Compound, Space group, Functional, E_form [eV atom⁻¹]
MoNi₂Al, P6₃/mmc, SevenNet-0 (machine-learned potential), -0.2
TlCdRhCl₆, P312, optB88-vdW, -1.1
ordered CdSe₀.₂₅Te₀.₇₅, I4̄2m, HSE, -0.6
Li₄CuNF₂, Immm, r²SCAN, -1.6